Simulation summary

We ran a fit to the RPA's screening (on r2SCAN's bands) on tetragonal Cd4SeS3 (#139) and found that its range-separation parameter is 1.30 Å⁻¹.
When tetragonal Zn2GeSiAs4 (#82) is calculated with a fit to the RPA's screening (on r2SCAN's bands), the range-separation parameter is 1.21 Å⁻¹.
When orthorhombic PtNa2O2 (#71) is calculated with a fit to the RPA's screening (on r2SCAN's bands), the range-separation parameter is 1.30 Å⁻¹.
We ran a fit to the RPA's screening (on r2SCAN's bands) on orthorhombic Al2AgNaF8 (#38) and found that its range-separation parameter is 1.44 Å⁻¹.
When Ba4O(O2)3 (C2/m) is calculated with a fit to the RPA's screening (on r2SCAN's bands), the range-separation parameter is 1.37 Å⁻¹.
We ran a fit to the RPA's screening (on r2SCAN's bands) on tetragonal Al3Li4Sb2Te2I3 (#119) and found that its range-separation parameter is 1.10 Å⁻¹.
We ran a fit to the RPA's screening (on r2SCAN's bands) on rhombohedral Si2AsH4 (#148) and found that its range-separation parameter is 1.10 Å⁻¹.
When rhombohedral NdNaS2 (#166) is calculated with a fit to the RPA's screening (on r2SCAN's bands), the range-separation parameter is 1.21 Å⁻¹.
We ran a fit to the RPA's screening (on r2SCAN's bands) on cubic perovskite cesium cadmium fluoride and found that its range-separation parameter is 1.41 Å⁻¹.
When monoclinic BiHSe2O6 (#9) is calculated with a fit to the RPA's screening (on r2SCAN's bands), the range-separation parameter is 1.30 Å⁻¹.
When Rb2MgZn2Si2H10 (C2/m) is calculated with a fit to the RPA's screening (on r2SCAN's bands), the range-separation parameter is 1.12 Å⁻¹.
When sinoite (disilicon dinitride oxide) is calculated with a fit to the RPA's screening (on r2SCAN's bands), the range-separation parameter is 1.39 Å⁻¹.
When orthorhombic CdMg2SeS2 (#36) is calculated with a fit to the RPA's screening (on r2SCAN's bands), the range-separation parameter is 1.20 Å⁻¹.
When orthorhombic Sc2TeSe2 (#71) is calculated with a fit to the RPA's screening (on r2SCAN's bands), the range-separation parameter is 1.22 Å⁻¹.
When AlTe (P-3m1) is calculated with a fit to the RPA's screening (on r2SCAN's bands), the range-separation parameter is 1.13 Å⁻¹.
When monoclinic Sc4Se3SCl4 (#11) is calculated with a fit to the RPA's screening (on r2SCAN's bands), the range-separation parameter is 1.23 Å⁻¹.
We ran a fit to the RPA's screening (on r2SCAN's bands) on tetragonal BeCu2SiTe4 (#121) and found that its range-separation parameter is 1.20 Å⁻¹.
When α-sodium aluminate (#166) is calculated with a fit to the RPA's screening (on r2SCAN's bands), the range-separation parameter is 1.45 Å⁻¹.
We ran a fit to the RPA's screening (on r2SCAN's bands) on Ba2SiS4 (P21/m) and found that its range-separation parameter is 1.26 Å⁻¹.
When CdAlSbS (R3m) is calculated with a fit to the RPA's screening (on r2SCAN's bands), the range-separation parameter is 1.17 Å⁻¹.
We ran a fit to the RPA's screening (on r2SCAN's bands) on orthorhombic Hf3CO4 (#62) and found that its range-separation parameter is 1.49 Å⁻¹.
We ran a fit to the RPA's screening (on r2SCAN's bands) on monoclinic In2Cd2Hg4Ag2TeS9 (#5) and found that its range-separation parameter is 1.19 Å⁻¹.
When triclinic Mg5Ba5Li4K6H30 (#1) is calculated with a fit to the RPA's screening (on r2SCAN's bands), the range-separation parameter is 1.20 Å⁻¹.
We ran a fit to the RPA's screening (on r2SCAN's bands) on trigonal Ca3BaLi6P2N8 (#164) and found that its range-separation parameter is 1.34 Å⁻¹.
When 2H-gallium(II) sulfide is calculated with a fit to the RPA's screening (on r2SCAN's bands), the range-separation parameter is 1.22 Å⁻¹.
We ran a fit to the RPA's screening (on r2SCAN's bands) on monoclinic Cd3I5 (#12) and found that its range-separation parameter is 1.16 Å⁻¹.
We ran a fit to the RPA's screening (on r2SCAN's bands) on cubic OsTeS (#198) and found that its range-separation parameter is 1.42 Å⁻¹.
When BeAl2O4 (Fd-3m) is calculated with a fit to the RPA's screening (on r2SCAN's bands), the range-separation parameter is 1.52 Å⁻¹.
When orthorhombic Ga3In8N11 (#36) is calculated with a fit to the RPA's screening (on r2SCAN's bands), the range-separation parameter is 1.31 Å⁻¹.
We ran a fit to the RPA's screening (on r2SCAN's bands) on orthorhombic Ga2MgGeN4 (#31) and found that its range-separation parameter is 1.39 Å⁻¹.
We ran a fit to the RPA's screening (on r2SCAN's bands) on monoclinic NbZrSr2Rb4O7N (#7) and found that its range-separation parameter is 1.36 Å⁻¹.
We ran a fit to the RPA's screening (on r2SCAN's bands) on monoclinic MgCa3Te4O16 (#3) and found that its range-separation parameter is 1.40 Å⁻¹.